compound & space group & case & method & remark & result \\
\hline
hexagonal La2O3 & - & Sn_La center, charge -2, spin 1/2, about C1 symmetry, nucleus: O with 5 La at 2.39 to 2.88 Å, 3.38 Å from the atom with the most spin & HSE & this charge is never the stable one & isotropic ¹⁷O hyperfine coupling a -8.70 MHz; axial ¹⁷O hyperfine coupling b (A∥ = a + 2b) -2.31 MHz; quadrupole coupling eQVzz/h of ¹⁷O 1.54 MHz; field-gradient asymmetry η 0.27; net spin on the atom (in its Voronoi cell) 0.022 electrons; net s spin on the atom (in its PAW sphere) 0.001 electrons \\
monoclinic ZrO2 & P21/c & S on O's site, charge -1, spin 1/2, on the O site with 3 Zr at a mean 2.09 Å, about C1 symmetry, nucleus: O with 4 Zr at 2.15 to 2.28 Å, 3.82 Å from the atom with the most spin & DD-PBE0 on HSE06 geometries & - & isotropic ¹⁷O hyperfine coupling a -0.44 MHz; axial ¹⁷O hyperfine coupling b (A∥ = a + 2b) -2.24 MHz; quadrupole coupling eQVzz/h of ¹⁷O -0.51 MHz; net spin on the atom (in its Voronoi cell) 0.021 electrons \\
beta-Ga2O3 & - & Fe_Ga-S_O pair, charge +2, spin 5/2, on the O site with 3 Ga at a mean 1.91 Å and the Ga site with 6 O at a mean 2.00 Å, about C1 symmetry, nucleus: O with 2 Ga at 1.84 to 1.96 Å and 1 Fe at 1.94 Å, 1.94 Å from the atom with the most spin & PBEsol on HSE06 geometries & - & isotropic ¹⁷O hyperfine coupling a -13.8 MHz; axial ¹⁷O hyperfine coupling b (A∥ = a + 2b) -1.95 MHz; quadrupole coupling eQVzz/h of ¹⁷O 4.09 MHz; net spin on the atom (in its Voronoi cell) 0.186 electrons \\
θ-Al2O3 & - & N_O-Si_Al pair, charge +1, spin 1/2, on the Al site with 4 O at a mean 1.77 Å and the O site with 3 Al at a mean 1.79 Å, about C1 symmetry, nucleus: O with 3 Al at 1.76 to 1.88 Å, 2.73 Å from the atom with the most spin & r²SCAN on HSE06 geometries & in a test radical the isotropic part was over 25% off the all-electron value & isotropic ¹⁷O hyperfine coupling a -2.28 MHz; axial ¹⁷O hyperfine coupling b (A∥ = a + 2b) -3.36 MHz \\
antiferrodistortive SrTiO3 & - & Rh_Ti center, charge 0, spin 1/2, about C1 symmetry, nucleus: O with 1 Ti at 1.95 Å, 1 Rh at 1.96 Å and 3 Sr at 2.68 to 2.76 Å, 1.96 Å from the atom with the most spin, mean of 2 alike & DD-PBE0 on HSE06 geometries & some of the distortion may be the host's own & isotropic ¹⁷O hyperfine coupling a -3.03 MHz; axial ¹⁷O hyperfine coupling b (A∥ = a + 2b) -10.9 MHz; quadrupole coupling eQVzz/h of ¹⁷O -4.80 MHz; net spin on the atom (in its Voronoi cell) 0.066 electrons \\
ZnO & - & Ru_Zn center, charge 0, spin 2, about Cs symmetry, nucleus: O with 3 Zn at 1.95 to 1.98 Å and 1 Ru at 2.08 Å, 2.08 Å from the atom with the most spin, mean of 2 alike & PBEsol on HSE06 geometries & - & isotropic ¹⁷O hyperfine coupling a -9.78 MHz; axial ¹⁷O hyperfine coupling b (A∥ = a + 2b) -1.24 MHz; quadrupole coupling eQVzz/h of ¹⁷O 0.50 MHz; net spin on the atom (in its Voronoi cell) 0.210 electrons \\
rutile SnO2 & P4_2/mnm & Cu_Sn center, charge 0, spin 3/2, about C2v symmetry, nucleus: O with 1 Cu at 2.01 Å and 2 Sn at 2.05 Å, 2.01 Å from the atom with the most spin, mean of 4 alike & HSE & the ground state is unsure & isotropic ¹⁷O hyperfine coupling a -20.5 MHz; axial ¹⁷O hyperfine coupling b (A∥ = a + 2b) -8.30 MHz; quadrupole coupling eQVzz/h of ¹⁷O 7.23 MHz; field-gradient asymmetry η 0.17; net spin on the atom (in its Voronoi cell) 0.165 electrons; net s spin on the atom (in its PAW sphere) 0.008 electrons \\
bixbyite In2O3 & - & Ga_In-F_i pair, charge 0, spin 1/2, on the In site with 6 O at a mean 2.18 Å, about C1 symmetry, nucleus: O with 1 Ga at 2.12 Å and 3 In at 2.16 to 2.21 Å, 2.49 Å from the atom with the most spin & PBEsol on HSE06 geometries & - & isotropic ¹⁷O hyperfine coupling a -17.1 MHz; axial ¹⁷O hyperfine coupling b (A∥ = a + 2b) -26.5 MHz; quadrupole coupling eQVzz/h of ¹⁷O -1.56 MHz; net spin on the atom (in its Voronoi cell) 0.166 electrons \\
MgO & - & F_O-Sc_Mg pair, charge 0, spin 1, about Cs symmetry, nucleus: O with 5 Mg at 2.05 to 2.11 Å and 1 Sc at 2.26 Å, 2.26 Å from the atom with the most spin & HSE & the ground state is unsure & isotropic ¹⁷O hyperfine coupling a -7.24 MHz; axial ¹⁷O hyperfine coupling b (A∥ = a + 2b) -0.96 MHz; quadrupole coupling eQVzz/h of ¹⁷O -0.39 MHz; field-gradient asymmetry η 0.17; net spin on the atom (in its Voronoi cell) 0.032 electrons; net s spin on the atom (in its PAW sphere) 0.001 electrons \\
HfZrO4 & Pc & Cr_Hf center, polar orthorhombic phase, Hf and Zr in alternate (001) planes, charge 0, spin 1, about C1 symmetry, nucleus: O with 1 Cr at 1.96 Å, 1 Hf at 2.03 Å and 1 Zr at 2.15 Å, 1.96 Å from the atom with the most spin & HSE & - & isotropic ¹⁷O hyperfine coupling a 2.39 MHz; axial ¹⁷O hyperfine coupling b (A∥ = a + 2b) 2.67 MHz; quadrupole coupling eQVzz/h of ¹⁷O -3.32 MHz; field-gradient asymmetry η 0.79; net spin on the atom (in its Voronoi cell) 0.012 electrons; net s spin on the atom (in its PAW sphere) -0.001 electrons \\
monoclinic HfO2 & P21/c & Si on Hf's site next to Zr on Hf's site, charge -1, spin 1/2, about C1 symmetry, nucleus: O with 1 Si at 1.67 Å and 2 Hf at 2.10 to 2.18 Å, 1.67 Å from the atom with the most spin & HSE & - & isotropic ¹⁷O hyperfine coupling a -49.0 MHz; axial ¹⁷O hyperfine coupling b (A∥ = a + 2b) -9.10 MHz; quadrupole coupling eQVzz/h of ¹⁷O -2.95 MHz; field-gradient asymmetry η 0.60; net spin on the atom (in its Voronoi cell) 0.054 electrons; net s spin on the atom (in its PAW sphere) 0.006 electrons \\
alpha-quartz SiO2 & - & Te_O center, charge +1, spin 1/2, about C1 symmetry, nucleus: O with 2 Si at 1.59 to 1.63 Å, 3.19 Å from the atom with the most spin & DD-PBE0 on HSE06 geometries & - & isotropic ¹⁷O hyperfine coupling a -1.49 MHz; axial ¹⁷O hyperfine coupling b (A∥ = a + 2b) -2.36 MHz; quadrupole coupling eQVzz/h of ¹⁷O -5.33 MHz; net spin on the atom (in its Voronoi cell) 0.015 electrons \\
C-type Y2O3 & - & O_i-O_i pair, charge -1, spin 1/2, about C1 symmetry, nucleus: O with 1 O at 2.22 Å and 4 Y at 2.26 to 2.39 Å, part of the defect and with the most spin & DD-PBE0 on HSE06 geometries & this charge is never the stable one & isotropic ¹⁷O hyperfine coupling a -64.0 MHz; axial ¹⁷O hyperfine coupling b (A∥ = a + 2b) -90.8 MHz; quadrupole coupling eQVzz/h of ¹⁷O -11.0 MHz; net spin on the atom (in its Voronoi cell) 0.579 electrons \\
diamond (C) & - & B_C-O_C pair, charge -2, spin 1/2, about C1 symmetry, nucleus: O with 1 C at 1.34 Å and 1 B at 1.44 Å, part of the defect, 1.99 Å from the atom with the most spin & r²SCAN on HSE06 geometries & in a test radical the isotropic part was over 25% off the all-electron value & isotropic ¹⁷O hyperfine coupling a -108 MHz; axial ¹⁷O hyperfine coupling b (A∥ = a + 2b) -17.9 MHz \\
tetragonal GeO2 & - & Cu_Ge center, charge +1, spin 2, about C2v symmetry, nucleus: O with 3 Ge at 1.86 to 1.93 Å, 4.45 Å from the atom with the most spin, mean of 4 alike & PBEsol on HSE06 geometries & not a gapped ground state in this method & isotropic ¹⁷O hyperfine coupling a -0.92 MHz; axial ¹⁷O hyperfine coupling b (A∥ = a + 2b) -1.79 MHz; quadrupole coupling eQVzz/h of ¹⁷O 7.15 MHz; net spin on the atom (in its Voronoi cell) 0.043 electrons \\
rutile TiO2 & - & Co_Ti center, charge +1, spin 1, about C1 symmetry, nucleus: O with 3 Ti at 1.93 to 1.99 Å, 2.83 Å from the atom with the most spin, mean of 2 alike & r²SCAN on HSE06 geometries & this charge is never the stable one; in a test radical the isotropic part was over 25% off the all-electron value & isotropic ¹⁷O hyperfine coupling a -2.01 MHz; axial ¹⁷O hyperfine coupling b (A∥ = a + 2b) -1.74 MHz \\
HfSiO4 & I41/amd & F on O's site next to a vacancy of O, charge 0, spin 1/2, about Cs symmetry, nucleus: O with 1 Si at 1.63 Å and 2 Hf at 2.13 to 2.24 Å, 2.97 Å from the atom with the most spin & HSE & this charge is never the stable one & isotropic ¹⁷O hyperfine coupling a -6.91 MHz; axial ¹⁷O hyperfine coupling b (A∥ = a + 2b) -1.25 MHz; net spin on the atom (in its Voronoi cell) 0.012 electrons; net s spin on the atom (in its PAW sphere) 0.001 electrons; net p spin on the atom (in its PAW sphere) 0.004 electrons \\